When the band of the scissor of CH2 bonded to two C (mixed with the antisymmetric deformation of CH3 bonded to C; one mode per cell) at the reacting site after the step O-H* + Si(nPr)Cl3 → O-Si(nPr)Cl2* + HCl on α-cristobalite SiO2(101) with 4.9 single silanols per nm² (1.6 nm² cell) is calculated with DFT (PBEsol) (remark: not checked against measurements; the product may have lower forms), the out-of-plane IR intensity per cell is 0.0 km/mol.
We ran r2SCAN+rVV10//rev-vdW-DF2 on *CH2CHC(O)CHCC → *CHCHC(O)CHCC + *H over Rh(211) (remark: the same calculation in rev-vdW-DF2 missed its lab check; the slab's lower magnetic state isn't used) and found that its activation barrier relative to the adsorbed reactant is 0.51 eV.
We ran ωB97X-D3(BJ) on the reactant complex of the gas-phase ligand exchange GeCl4 + Al(C2H5)3 → GeCl3CH2CH3 + Al(C2H5)2Cl (singlet) and found that its Al–Cl distance (bond formed in the reaction) is 2.71 angstrom and its Mayer bond index of the Al-Cl bond that the reaction creates is 0.21.
When a Zn atom (bonded to 4 O; to 5 O without the defect; 3.90 Å from the defect) at an O vacancy holding two H (charge +2; as one H on metal and a hydroxyl; the missing O was bonded to 1 In and 3 Zn; nearest metals Zn at 1.9 Å, Zn at 1.9 Å, In at 2.4 Å, Zn at 2.5 Å and Zn at 3.0 Å) in amorphous indium-zinc oxide (1:3 In:Zn) is calculated with r2SCAN meta-GGA (remark: not checked against measurements; a learned potential made the glass; without the cell's charged background, about 0.2 eV higher per unit of positive charge; with the core hole its sign may differ), the Zn 1s binding energy shift in the initial-state approximation, relative to the Zn mean in the pristine film is 0.23 eV and the ΔE_B(Zn 1s, initial state) with respect to the same site in the defect-free cell is 0.30 eV.